DFT results

tetragonal potassium tetrafluoroargentate(III) (I4/mcm, No. 140), neutral Ag self-interstitial (Agᵢ), 24-atom supercell
functional: DFT (r2SCAN)
total spin moment ms of the cell: 1 Bohr magnetons
maximum local spin moment: 0.147 Bohr magnetons

monoclinic PtAgO₂ (P2/m, No. 10), Pd replacing Ag (PdAg) (site 2 of 2), 1/6 substitution
functional: DFT (r2SCAN)
total spin moment ms of the cell: 1 Bohr magnetons
maximum local spin moment: 0.572 Bohr magnetons

cubic TaRuFeAl (F-43m, No. 216), Mn replacing Fe (MnFe), 1/8 substitution
functional: DFT (r2SCAN)
remark: doubtful: the moment doesn't fit the electron count, so bands are partly filled on this k-mesh
total spin moment ms of the cell: 0.778 Bohr magnetons
maximum local spin moment: 0.744 Bohr magnetons

trigonal ordered WS₀.₅SeTe₀.₅ (P3m1, No. 156), neutral W vacancy (VW) (next to 3 Se and 3 Te), 24-atom supercell
functional: DFT (LDA)
remark: doubtful
total spin moment ms of the cell: 0.090 Bohr magnetons